β-Si₃N₄, interstitial hydrogen atom neighboring an interstitial hydrogen atom, net spin 0 μB at charge +2 and 1 μB at charge +1
functional: HISS
remark: one charge is never the lowest (negative U); the pair isn't bound at some charges; this method missed its lab check
transition level above valence band (+2/+1): 4.47 eV
transition level below conduction band (+2/+1): 2.15 eV

Si2N2O, recoiling Si atom, sinoite structure, axes c < b < a, bonded to 3 N and 1 O, 200-atom cell at 0 K, kicked about 3° off [010], 31° from pointing at a bonded neighbour, on a line that passes 0.9 Å from the N atom 1.5 Å ahead, one trajectory after a recoil of 51.4 eV
functional: r2SCAN molecular dynamics
time of the highest potential energy: 80.9 fs
distance of the struck atom from its site (at the highest potential energy): 6.37 Å
closest N-N approach in the cell: 1.35 Å
closest N-O approach in the cell: 2.27 Å
closest N-Si approach in the cell: 1.22 Å
closest O-O approach in the cell: 2.40 Å

amorphous InGaZnO4, reaction Ga-O + HBr → Ga-Br + H-O of one molecule with one Ga-O bond, at one 1.89 Å bond picked as typical, with the attacked Ga bonded to 5 O, and the leaving O to 2 Ga, 1 Zn and 1 In at angles of 97°, 99° and 136° to the bond
functional: rev-vdW-DF2 on r2SCAN+rVV10 geometries
remark: the same calculation in r2SCAN+rVV10 missed its lab check on reaction energies; a learned potential made the glass; other bonds change too; the search is unsure in glasses with a metal; the molecule falls apart with no barrier; the attacked bond doesn't fully break; includes a lasting rearrangement of the glass
reaction energy (from the free gas and the empty glass, negative if favourable): 1.24 eV

OH-terminated α-cristobalite SiO₂(101) with 4.9 OH nm⁻² as single silanols, reaction O-B(OMe)2* + H2O → O-B(OH)(OMe)* + MeOH (co-reactant's ligand exchange; following O-H* + B(OMe)3 → O-B(OMe)2* + MeOH; the grafted B is bonded to one O of the surface), 1.63 nm² cell
functional: r2SCAN+rVV10
length of the new B-O bond in the product: 1.38 Å
length of the new H-O bond in the product: 0.97 Å